Simulation summary

wurtzite magnesium telluride, Cu_i; r²SCAN+rVV10; volume that one added Cu atom takes up: 7.7 Å³
ScIrO4 (space group P21/c), interstitial Cu; r2SCAN; volume that one added Cu atom takes up: 8.9 Å³; change of the cell's net moment with one Cu atom added: 1.11 μB
BaDyFe4O7 (space group P1), interstitial Cu; r²SCAN+U (remark: 4f moments left out); volume that one added Cu atom takes up: 17.0 Å³; change of the cell's net moment with one Cu atom added: -1 μB
copper manganese arsenide (space group Pnma), Cu_i; r2SCAN; volume that one added Cu atom takes up: 17.5 Å³; change of the cell's net moment with one Cu atom added: 0.14 μB
NiAsO3 (space group P1), Cu_i; r2SCAN; volume that one added Cu atom takes up: 13.7 Å³; change of the cell's net moment with one Cu atom added: 0.20 μB